Si3N4 with an overlayer of SiO2, N atom (bonded to 3 Si at 1.68 to 1.86 Å; 2.9 Å from the defect's centre; 6.3 Å into the amorphous Si3N4 from the other interface) at an N vacancy (charge -3; 6.2 Å into the amorphous Si3N4 from the interface) in a stack by PBEsol ΔSCF on HSE06 geometries (remark: atoms' shifts narrowly missed their lab check; one small model of the interface; not converged with the cell's size) => N 1s BE shift vs. the same atom without the defect -2.36 eV, initial-state component of the N 1s CLS vs. the same atom in the defect-free cell -2.05 eV, final-state relaxation contribution to the N 1s BE shift vs. the same atom with no defect -0.31 eV
amorphous In-Zn mixed oxide with a molar In-to-Zn ratio of 1:2, O atom (bonded to 1 In and 3 Zn; 2.99 Å from the defect) at an O vacancy holding two H (charge 0; as two H on metals; the missing O was bonded to 2 In and 1 Zn; nearest metals Zn at 1.8 Å, In at 1.9 Å, In at 2.4 Å, In at 3.1 Å and Zn at 3.6 Å) by DFT (r2SCAN) (remark: not checked against measurements; a learned potential made the glass; with the core hole its sign may differ) => initial-state O 1s binding energy relative to the average for oxygen in the defect-free film 0.41 eV, initial-state O 1s core-level shift (CLS) from the same atom's binding energy in the pristine structure 0.13 eV